First-principles data

Formula, Symmetry, System, Functional, Remark, Result
magnesium manganese chloride Mg₂MnCl₆, -, "Cl-site S (SCl) (next to 1 Mg and 2 Mn) in a sheet, 1 in every 18 substituted", r²SCAN, -, cell length a 3.628 Å; unit cell dimension b 18.96 Å; vertical distance between the top and bottom atoms 2.819 Å; average distance from the dopant site to its 3 nearest neighbors 2.400 Å; ΔA_atom/A_atom -0.950 %
ZrPd₁₄In intermetallic, P4/mmm, -, r²SCAN, -, cell length a 5.610 Å; c-axis length 7.868 Å
iridium germanide IrGe₄, P3₁21, "Ge-site Zn (ZnGe) (site 2 of 3), 1 in every 24 substituted", r²SCAN, -, cell length a 6.227 Å; c-axis length 7.823 Å; average distance from the dopant site to its 4 nearest neighbors 2.621 Å; change in cell volume per atom 0.056 %
reidite (ZrSiO₄), -, "Zr-site Li (LiZr), 1 in every 8 substituted", r²SCAN, -, cell length a 4.735 Å; c-axis length 10.62 Å; average distance from the dopant site to its 8 nearest neighbors 2.288 Å; change in cell volume per atom 0.666 %
lanthanum nickel oxide LaNiO₃, R3̄c, "Ni-site Al (AlNi), 1 in every 8 substituted", r²SCAN, "doubtful: the cells may be in different spin or electronic states, so their differences needn't come from the stated change", cell length a 5.449 Å; c-axis length 13.10 Å; average distance from the dopant site to its 6 nearest neighbors 1.905 Å; change in cell volume per atom 0.946 %
iridium antimonide IrSb, P6₃/mmc, "Ir-site Ru (RuIr), 1 in every 24 substituted", r²SCAN, -, cell length a 4.023 Å; c-axis length 5.571 Å; average distance from the dopant site to its 8 nearest neighbors 2.719 Å; change in cell volume per atom -0.140 %
yttrium hafnium nitride Y₂HfN₃, I4/mmm, "Y-site Ta (TaY), 1 in every 10 substituted", r²SCAN, -, cell length a 3.339 Å; c-axis length 14.14 Å; average distance from the dopant site to its 6 nearest neighbors 2.272 Å; change in cell volume per atom -2.547 %
potassium lithium lutetium antimonide KLi₂LuSb₂, P3̄m1, "Li-site Na (NaLi), 1 in every 18 substituted", r²SCAN, -, cell length a 4.656 Å; c-axis length 8.546 Å; average distance from the dopant site to its 3 nearest neighbors 3.031 Å; change in cell volume per atom 0.025 %
lithium strontium iron nitride LiSr₂Fe₂N₃, C2/c, "Fe-site In (InFe), 1 in every 8 substituted", HSE, -, cell length a 6.664 Å; unit cell dimension b 11.47 Å; c-axis length 6.787 Å; average distance from the dopant site to its 3 nearest neighbors 2.177 Å; change in cell volume per atom 3.393 %
UCo4B, P6/mmm, "La substituting for U (18-fold site), 1 in 6", GGA-PBEsol, doubtful, cell length a 4.835 Å; c-axis length 6.836 Å; average distance from the dopant site to its 18 nearest neighbors 2.868 Å; change in cell volume per atom 1.296 %
magnesium cobalt oxide MgCoO₃, R3̄, "O-site N (NO), 1 in every 24 substituted", r²SCAN, -, cell length a 4.885 Å; c-axis length 13.59 Å; change in cell volume per atom 0.691 %
Co2NiCu3Al6, Cm, "Pd substituting for Cu (site 2 of 3), 1 in 9", GGA-PBEsol, -, cell length a 8.210 Å; unit cell dimension b 5.759 Å; c-axis length 6.512 Å; average distance from the dopant site to its 14 nearest neighbors 2.701 Å; change in cell volume per atom 0.754 %